First-principles data

r2SCAN meta-GGA predicts that orthorhombic ordered In₀.₈Ga₀.₂P₀.₆As₀.₄ (100) in Imm2 (6.2 Å film) has an average distance from each atom to its closest neighbor of 2.488 Å, a distance between the top and bottom atomic planes of the slab of 4.863 Å and a shortest nearest-neighbor distance of 2.318 Å.
DFT (PBEsol) predicts that a (010) thin film of Ag₂SnSe₃ (about 13 Å thick ({110} on the underlying cubic axes), with Te for the outermost Se) has a density of states N(E) averaged over approximately EF ± 0.2 eV of 0.192 states/eV per atom.
DFT-LDA gives a (101̄0) thin film of gallium fluoride (GaF₃) (about 7 Å thick, with H for the outermost F) a computed direct band gap of 4.456 eV.
r2SCAN+D3(BJ) predicts that a neutral Sc vacancy (4-fold site) in Ba2Sc2O5 in Ima2 (36-atom cell, from the pure elements) has a defect formation energy of 12.22 eV.
PET-OMat-S (machine-learned potential) gives Co2PtNi2 in I4/mmm a bulk modulus B0 of 207 GPa.
HSE06+D3 predicts that orthorhombic indium sulfide (In₂S₃) in Cmc2₁ has a computed direct band gap of 2.490 eV. Experiment gives In2S3 (β, I41/amd) a smallest direct gap of 2.03 eV (300 K, optical).
DFT (PBEsol) gives Hf_Ti (site 1 of 3) in trigonal TaTi₅C₄Si₂ in P3̄m1 (1 in 20) a ΔE_sub of 0.21 eV.
SOGGA11 gives Si substituting for Ga (site 3 of 5) in InGa5As4Sb2 in Pmm2 (1 in 10) a ΔE_sub of 1.09 eV.
HSE06 hybrid DFT gives V_La⁰ in double perovskite LiLa₂RuO₆ (40-atom cell) (remark: not the ground state; doubtful) a computed widest DOS gap near the Fermi level EF of 0.904 eV.
DFT (PBEsol) predicts that monoclinic Ag₂CuPSe₄ in C2 has a cell volume per atom of 22.7 Å³/atom.
HSE06 hybrid DFT predicts that C substituting for Zn in ilmenite-type ZnSnO3 in R-3 (1 in 8) has a ΔE_sub of 5.25 eV.
BEEF-vdW gives Sr_Sb⁰ in cubic BaSrAgSb in F4̄3m (32-atom cell) a computed ε(lowest unoccupied) − ε(highest occupied) of 0.000 eV.
PET-OMat-S (machine-learned potential) gives Se substituting for P (4-fold site) in SrRh4P3 in P4/mmm (1 in 12) a ΔE_sub of 0.81 eV.
PET-OMat-S (machine-learned potential) predicts that Pb4S2SeTe in C2/m has a formation energy of -0.50 eV atom⁻¹.
r2SCAN+rVV10 predicts that Heusler Ni₂CuSb (110) (6.3 Å film) has a computed E_gap of 0.00 eV.
DFT-LDA gives Si_As (site 1 of 4) in monoclinic ordered In₀.₈₇₅Ga₀.₁₂₅As₀.₅Sb₀.₅ in Pm (1 in 8) (remark: doubtful: it includes the strain energy of another functional's geometry) a ΔE_sub of 0.97 eV.
HSE06 hybrid DFT gives Mn_Ni (5-fold site) in monoclinic HfTi₂Ni₂Si₃ in Pm (1 in 8) a density of states N(E) averaged over approximately EF ± 0.4 eV of 0.493 states/eV per atom.
r2SCAN+D3(BJ)-ATM+SOC predicts that the (001) surface of Sc3SiSe2 in Immm (11.5 Å film) has a density of states N(E) averaged over approximately EF ± 0.2 eV of 0.419 states/eV per atom.
HSE06 hybrid DFT predicts that the (11-20) surface of RbBiF6 in R-3 (11.7 Å film) (remark: doubtful: it includes the strain energy of another functional's geometry) has an E_surf of 0.06 J m⁻².
HSE06 hybrid DFT predicts that Zn_Al (site 1 of 2) in rhombohedral TiPd₄Al₃ in R3̄m (1 in 12) has a density of states N(E) averaged over approximately EF ± 0.4 eV of 0.351 states/eV per atom.
TM predicts that V_Ti⁰ (site 1 of 4) in monoclinic Ti₈Al₃ in C2/m (33-atom cell) has a density of states N(E) averaged over approximately EF ± 0.4 eV of 1.091 states/eV per atom.
SCAN+rVV10 predicts that In substituting for Zn (site 1 of 2) in CrZn6 in I4/mmm (1 in 24) has a density of states N(E) averaged over approximately EF ± 0.4 eV of 0.316 states/eV per atom, a spin polarization ratio near the Fermi energy of -2.12 %, a net spin magnetisation per cell of 0.427 Bohr magnetons and a max. atomic spin moment ms of 2.778 Bohr magnetons.
v2-sregTM predicts that hexagonal TiIrGe in P6̄m2 has a density of states N(E) averaged over approximately EF ± 0.2 eV of 0.680 states/eV per atom and an average Fermi velocity of 4.158 10⁵ m/s.
r2SCAN meta-GGA predicts that Zn_P in a sheet of AgP₂VS₆ (1 in 4) (remark: not the ground state; doubtful) has an ionization potential of 6.16 eV.